gas-phase reaction Al(CH2CHCH2)(CH3)2 → Al(CH2CHCH)(CH3) + CH4 by transition-state theory on PBE0-D3(BJ) with Lindemann falloff (remark: the same calculation in ωB97M-V missed its lab check on main-group rates) → log10(k/s⁻¹) at 300 °C and 100 Pa N2 -5.3
Pt3Ga [P4/mbm], r2SCAN structure by r²SCAN → ρλ along the a axis at constant λ 13.6 ×10⁻¹⁶ Ω m², ρ₀λ product along c (constant mean free path approximation) 19.7 ×10⁻¹⁶ Ω m², ρ·λ (constant-MFP model, with ρ taken as 3/Tr σ) 15.1 ×10⁻¹⁶ Ω m²